Calculations on the reaction AlEt3 → AlEt2* + Et* (dissociative adsorption) on pristine TiN(100) surface (1.16 nm² surface cell) with r²SCAN+rVV10 yield a Bader charge of the reacting Al atom at the transition state of 2.34 e and a Bader charge of the reacting C atom at the transition state of -0.34 e.